Relaxed structures from a DFT study of interstitial H in amorphous In-Ge oxide (In:Ge = 5:1)

They can include metastable forms and reference structures, such as a clean host or a free molecule. Learned potentials proposed many of the starting structures, and made any amorphous part.

A periodic cell (Ge10HIn50O95, charge -1), relaxed in HSE06:
156
Lattice="12.6994 0 0 0 12.6994 0 0 0 12.6994" pbc="T T T"
In 6.231 3.317 0.093
In 8.932 9.293 0.223
O 5.173 10.972 0.172
In 9.404 3.04 0.304
In 12.632 10.405 0.501
O 4.271 4.072 0.572
O 0.465 8.356 0.585
O 12.401 12.603 0.574
O 9.598 7.145 0.679
O 7.235 0.076 0.922
In 3.475 1.852 1.013
O 6.909 5.748 1.116
O 12.636 5.849 1.089
In 3.228 11.104 1.077
O 3.385 9.079 1.223
Ge 6.409 11.32 1.349
O 1.748 3.149 1.401
In 12.389 3.866 1.453
O 10.723 9.607 1.462
O 7.668 2.743 1.586
In 11.451 7.482 1.708
O 7.501 9.989 1.716
O 10.071 4.397 1.767
Ge 11.442 0.537 1.874
O 11.094 2.214 1.856
In 5.135 6.656 1.978
O 9.967 12.317 1.963
O 2.981 0.131 2.137
In 2.965 4.6 2.241
O 1.303 10.498 2.203
In 8.689 5.888 2.264
O 2.985 6.645 2.344
In 1.826 8.397 2.524
In 8.32 0.756 2.562
O 4.738 2.223 2.686
O 5.527 11.436 2.872
O 12.316 0.095 3.3
O 4.9 4.908 3.3
O 5.398 8.187 3.32
In 10.124 10.7 3.296
In 6.435 3.336 3.37
O 8.161 7.569 3.363
O 10.613 6.392 3.486
O 12.641 8.028 3.467
In 1.542 12.075 3.508
In 10.162 3.448 3.728
O 12.26 3.938 3.718
In 6.747 9.765 3.753
In 4.875 0.563 3.878
O 8.197 4.37 3.896
O 8.245 11.403 3.874
O 6.971 1.274 4.038
H 11.556 10.277 4.115
O 9.821 1.387 4.216
O 2.231 4.344 4.292
Ge 11.583 7.275 4.637
O 2.384 8.939 4.619
O 3.332 12.12 4.757
Ge 0.785 3.565 4.907
O 0.8 1.806 4.977
Ge 8.653 7.607 5.012
In 4.217 8.112 4.986
O 10.277 8.392 5.235
In 11.685 0.595 5.304
In 4.075 4.459 5.277
In 8.303 0.181 5.514
O 7.633 8.944 5.483
O 5.168 9.941 5.464
O 0.742 11.906 5.52
O 3.676 2.153 5.588
O 6.082 3.621 5.552
O 10.114 3.75 5.817
O 10.286 11.893 5.861
O 5.466 0.129 5.983
O 4.446 6.411 6.024
O 12.247 6.466 6.003
O 8.598 6.272 6.125
In 1.463 10.006 6.127
In 2.219 0.741 6.186
In 8.075 4.05 6.173
Ge 4.52 11.369 6.267
O 0.556 4.024 6.608
In 10.55 10.121 6.821
O 8.145 1.875 6.853
In 5.32 2.189 6.859
O 12.463 9.206 6.859
O 7.758 11.523 6.959
In 11.281 4.77 7.053
O 2.877 11.292 7.065
O 11.67 1.351 7.37
O 4.063 4.149 7.429
In 6.98 9.579 7.388
In 5.414 5.904 7.836
O 9.23 8.977 7.949
O 5.221 10.913 7.895
O 1.7 1.651 7.969
In 12.432 7.439 8.025
O 6.611 7.596 7.955
O 7.216 4.751 8.058
O 2.741 8.619 8.1
In 8.611 6.94 8.187
In 9.69 1.653 8.268
In 2.196 3.891 8.291
O 10.695 6.323 8.274
O 1.437 6.146 8.487
In 6.877 12.403 8.609
O 5.697 1.495 8.677
Ge 0.074 1.653 8.764
O 9.844 3.742 8.765
O 11.091 10.884 8.808
In 3.42 10.447 8.994
Ge 2.627 7.245 9.173
O 7.339 10.283 9.322
O 0.436 3.359 9.377
O 8.762 0.248 9.472
O 4.085 6.281 9.456
O 1.335 10.957 9.577
O 11.2 1.742 9.811
O 12.538 8.547 9.752
Ge 12.433 10.258 9.793
In 9.326 10.232 9.855
O 3.403 12.382 9.938
In 7.994 4.183 9.986
O 0.568 0.619 10.232
O 3.293 3.21 10.16
O 8.257 6.37 10.222
In 4.594 1.325 10.428
In 11.299 3.925 10.417
O 4.484 9.513 10.491
O 6.19 12.461 10.632
O 11.869 5.929 10.809
O 2.202 7.685 10.842
Ge 1.934 12.351 10.883
O 6.129 4.755 11.102
O 9.953 8.732 11.138
In 6.309 10.348 11.099
In 3.999 5.006 11.309
In 10.044 6.691 11.316
O 11.823 10.983 11.306
In 11.486 0.465 11.444
O 7.705 2.588 11.399
In 7.997 0.423 11.522
In 1.536 3.01 11.487
O 9.589 4.497 11.524
O 1.981 5.025 11.725
O 8.458 11.013 11.702
In 6.767 6.642 11.837
O 2.374 1.128 11.949
In 0.711 6.63 11.974
In 3.696 8.498 12.029
O 12.248 3.025 12.125
O 7.058 8.609 12.057
O 1.899 11.116 12.154
O 9.796 1.109 12.376
O 5.056 1.672 12.374
O 4.714 6.778 12.494

A periodic cell (Ge10HIn50O95, charge -1), relaxed in r2SCAN:
156
Lattice="12.6994 0 0 0 12.6994 0 0 0 12.6994" pbc="T T T"
In 6.171 3.395 0.111
O 5.128 11.001 0.128
In 9.339 3.042 0.212
In 12.674 10.419 0.294
O 4.147 4.036 0.435
In 8.848 9.271 0.392
O 0.34 8.369 0.575
O 12.411 12.553 0.631
O 9.463 7.097 0.71
O 6.874 5.49 0.892
O 12.336 5.833 0.861
O 7.16 0.11 0.976
In 3.401 1.808 1.019
O 3.374 9.116 1.144
In 3.176 11.156 1.055
O 1.688 3.232 1.253
In 12.332 3.835 1.43
Ge 6.318 11.342 1.359
O 7.67 2.76 1.565
O 10.158 4.201 1.774
In 11.333 7.46 1.817
O 10.551 9.484 1.836
O 7.4 10.005 1.773
Ge 11.553 0.317 2.079
In 3.011 4.659 2.115
In 8.647 5.596 2.078
In 5.373 6.695 2.126
O 1.247 10.428 2.068
O 2.917 0.1 2.249
O 11.342 2.03 2.156
O 10.03 12.156 2.169
O 3.114 6.697 2.426
In 1.825 8.37 2.36
In 8.367 0.66 2.573
O 4.675 2.293 2.635
O 5.403 11.475 2.858
O 4.966 4.898 3.223
In 6.466 3.323 3.343
O 7.396 6.775 3.295
O 0.173 7.463 3.292
O 5.278 8.412 3.286
O 10.085 6.74 3.492
O 12.403 12.371 3.456
O 12.248 4.077 3.742
In 9.986 10.481 3.659
In 1.669 11.562 3.739
In 4.81 0.638 3.846
In 10.248 3.201 3.782
In 6.688 9.882 3.813
O 8.332 4.147 3.913
O 8.076 11.53 3.911
O 6.933 1.321 3.97
O 2.297 4.192 4.11
O 9.823 1.223 4.403
Ge 8.657 7.226 4.436
O 2.378 9.473 4.481
O 8.495 8.971 4.648
Ge 0.828 3.536 4.831
Ge 12.277 7.441 4.95
In 4.031 8.249 4.897
O 3.468 12.09 4.853
O 0.733 1.786 5.006
O 11.52 9.041 5.088
In 4.068 4.476 5.18
In 11.713 0.398 5.363
In 8.117 0.232 5.514
O 6.081 3.683 5.527
O 10.393 11.471 5.521
O 3.714 2.079 5.567
O 5.365 9.901 5.588
O 0.795 11.772 5.756
O 10.239 3.711 5.883
O 8.755 6.259 5.904
O 4.273 6.494 5.892
O 1.219 7.622 5.864
O 5.65 0.134 5.99
In 8.152 4.035 6.132
In 2.217 0.693 6.196
In 11.324 5.375 6.178
Ge 4.631 11.398 6.29
O 0.667 4.323 6.416
In 1.481 9.796 6.477
H 1.341 6.959 6.569
In 5.367 2.224 6.847
O 8.061 1.899 6.877
In 10.696 9.938 6.873
O 7.957 11.545 7.035
O 3.002 11.288 7.115
O 4.021 4.198 7.344
O 11.589 1.182 7.385
In 7.145 9.628 7.425
O 6.608 7.65 7.608
In 5.362 5.975 7.652
O 9.177 8.846 7.705
O 12.615 9.273 7.79
O 1.624 1.73 7.897
O 7.217 4.912 7.918
O 5.364 10.994 7.946
O 10.71 6.282 7.97
In 8.567 6.849 7.994
O 2.873 8.714 8.054
In 2.122 3.921 8.199
In 9.626 1.65 8.296
O 1.441 6.275 8.451
In 6.907 12.431 8.645
O 5.756 1.587 8.707
Ge 0.009 1.68 8.728
In 12.258 7.291 8.815
O 10.983 10.931 8.783
O 9.561 3.683 8.86
In 3.529 10.543 9.031
Ge 2.699 7.334 9.125
O 0.354 3.42 9.312
O 4.137 6.344 9.369
O 7.493 10.255 9.393
O 1.343 11.035 9.502
O 8.785 0.208 9.59
Ge 12.44 10.282 9.637
O 11.147 1.785 9.794
In 7.86 4.207 9.934
O 3.401 12.476 9.912
O 3.212 3.243 10.113
O 8.208 6.424 10.118
In 9.42 10.526 10.11
O 0.562 0.723 10.216
In 11.179 3.969 10.272
O 12.469 8.666 10.328
In 4.598 1.406 10.436
O 4.583 9.472 10.424
O 11.776 6.057 10.573
O 6.166 12.464 10.634
O 2.252 7.741 10.792
Ge 1.906 12.402 10.824
O 6.031 4.734 10.949
In 6.362 10.342 11.121
In 3.909 5.044 11.226
O 11.764 11.141 11.19
O 9.866 8.809 11.277
O 7.677 2.624 11.428
In 9.917 6.742 11.366
In 1.473 3.061 11.494
O 9.57 4.597 11.537
In 7.911 0.471 11.622
In 11.532 0.665 11.563
O 1.852 5.122 11.604
In 6.693 6.623 11.724
In 0.611 6.756 11.911
O 8.376 11.055 11.896
O 2.32 1.148 11.959
In 3.805 8.494 12.003
O 12.118 2.963 12.07
O 1.904 11.129 12.068
O 6.96 8.573 12.167
O 5.057 1.662 12.4
O 9.753 1.075 12.519
O 4.693 6.719 12.499

A periodic cell (Ge10HIn50O95, charge -1), relaxed in HSE06:
156
Lattice="12.6994 0 0 0 12.6994 0 0 0 12.6994" pbc="T T T"
In 6.08 3.497 0.015
In 9.277 3.043 0.207
O 5.192 11.15 0.183
In 0.076 10.413 0.258
O 4.088 4.09 0.366
In 8.823 9.237 0.433
O 0.382 8.355 0.539
O 12.461 12.535 0.637
O 9.435 7.013 0.714
O 6.712 5.829 0.857
O 12.352 5.806 0.88
In 3.399 1.792 1.028
In 3.238 11.138 1.045
O 7.291 0.218 1.079
O 3.404 9.105 1.076
O 1.695 3.23 1.249
In 12.313 3.797 1.435
Ge 6.39 11.454 1.397
O 7.548 3.342 1.464
O 10.147 4.144 1.777
In 11.284 7.366 1.837
O 7.434 10.09 1.792
O 10.468 9.336 1.904
In 8.524 5.481 1.995
Ge 11.662 0.278 2.116
In 3.025 4.658 2.091
O 1.298 10.393 2.071
O 2.968 0.063 2.234
O 11.354 1.973 2.17
O 10.211 12.005 2.249
O 3.152 6.695 2.345
In 5.407 6.706 2.264
In 1.835 8.331 2.292
O 4.691 2.264 2.633
In 8.551 0.409 2.727
O 5.502 11.52 2.908
O 4.944 4.859 3.223
In 6.473 3.283 3.343
O 0.168 7.493 3.276
O 7.373 6.607 3.354
O 5.296 8.433 3.351
O 10.062 6.614 3.478
O 12.565 12.435 3.485
O 12.263 4.028 3.728
In 1.748 11.516 3.749
In 10.262 3.173 3.802
In 6.724 9.883 3.822
In 10.054 10.301 3.753
In 4.84 0.641 3.857
O 7.024 1.284 3.893
O 8.342 4.033 3.971
O 8.168 11.451 4.034
O 2.305 4.177 4.096
O 9.858 1.174 4.424
Ge 8.661 7.119 4.418
O 2.413 9.477 4.54
O 8.48 8.862 4.584
Ge 0.841 3.518 4.824
O 3.518 12.076 4.847
Ge 12.269 7.411 4.931
In 4.07 8.309 4.976
O 0.735 1.785 5.059
O 11.414 8.956 5.099
In 4.069 4.482 5.158
In 11.749 0.36 5.383
O 6.061 3.636 5.521
O 10.494 11.409 5.537
In 8.063 0.252 5.569
O 3.691 2.036 5.578
O 5.407 9.934 5.613
O 0.838 11.749 5.765
O 10.264 3.702 5.893
O 8.736 6.215 5.918
O 4.313 6.5 5.858
O 1.16 7.655 5.873
O 5.685 0.167 5.965
In 8.159 4.002 6.136
In 2.215 0.671 6.208
In 11.341 5.357 6.19
Ge 4.665 11.434 6.286
O 0.686 4.312 6.4
In 1.494 9.811 6.502
H 1.257 7.012 6.602
O 8.106 1.902 6.896
In 5.296 2.253 6.872
In 10.697 9.926 6.926
O 3.039 11.355 7.114
O 7.958 11.553 7.068
O 3.991 4.182 7.303
O 11.591 1.148 7.416
In 7.142 9.643 7.481
In 5.372 5.976 7.617
O 6.6 7.664 7.626
O 9.152 8.848 7.708
O 12.611 9.324 7.799
O 1.611 1.704 7.907
O 7.203 4.905 7.906
O 10.698 6.319 7.937
O 5.38 11.035 7.945
In 8.555 6.848 7.974
O 2.889 8.765 7.994
In 2.102 3.858 8.157
In 9.644 1.655 8.32
O 1.35 6.354 8.339
O 5.727 1.567 8.692
Ge 0.002 1.671 8.746
In 6.923 12.446 8.679
In 12.207 7.32 8.831
O 10.937 10.91 8.843
O 9.564 3.679 8.888
Ge 2.635 7.354 9.011
In 3.537 10.596 9.009
O 4.04 6.33 9.218
O 0.333 3.415 9.28
O 7.476 10.276 9.44
O 1.341 11.035 9.526
O 8.774 0.246 9.603
Ge 12.425 10.306 9.655
O 11.154 1.78 9.822
In 7.868 4.224 9.942
O 3.39 12.511 9.908
O 3.195 3.237 10.081
O 8.181 6.438 10.109
O 0.559 0.718 10.227
In 9.396 10.489 10.17
In 11.183 3.959 10.289
O 12.374 8.692 10.322
In 4.613 1.403 10.441
O 4.536 9.595 10.461
O 11.722 6.064 10.576
O 2.131 7.768 10.651
O 6.182 12.498 10.659
Ge 1.909 12.415 10.828
O 6.03 4.747 10.904
In 3.859 5.062 11.106
In 6.34 10.386 11.172
O 11.812 11.159 11.219
O 9.832 8.795 11.332
O 7.657 2.619 11.431
In 9.861 6.727 11.377
In 1.495 3.068 11.516
O 9.563 4.579 11.53
O 1.802 5.125 11.514
In 7.943 0.486 11.628
In 11.556 0.692 11.608
In 6.592 6.727 11.64
In 0.566 6.722 11.898
In 3.623 8.518 11.889
O 8.379 11.085 11.934
O 2.309 1.152 11.97
O 12.149 2.957 12.07
O 4.564 6.766 12.1
O 1.965 11.132 12.063
O 6.961 8.639 12.161
O 5.034 1.708 12.396
O 9.767 1.097 12.546
